{"formula": "TaNbN2", "sg": "P-3m1", "case": "P-3m1-type order, 12% pairs of dissimilar atoms", "xc": "PET-MAD-S 1.6 (machine-learned potential)", "energy relative to the P-3m1 order with 25% unlike pairs [meV/atom]": 2.304}
{"formula": "Pt2SSe3", "sg": "P-3m1", "case": "P-3m1-type order, 12% pairs of dissimilar atoms", "xc": "r²SCAN", "remark": "doubtful: it includes the strain energy of another functional's geometry", "energy relative to the P-3m1 order with 25% unlike pairs [meV/atom]": -0.822}